Hf$_{4}$RuRh$_{3}$ [P4/mmm, No. 123] was studied in r2SCAN, where its electrons per atom (filled shells, Hf 5d) equals 2.9, its band centre from the Fermi level (filled shells, Hf 5d) equals -3.36 eV, its electrons per atom (filled shells, Ru 4d) equals 7.4, its band centre from the Fermi level (filled shells, Ru 4d) equals -3.13 eV, its electrons per atom (filled shells, Rh 4d) equals 8.3 and its band centre from the Fermi level (filled shells, Rh 4d) equals -3.49 eV.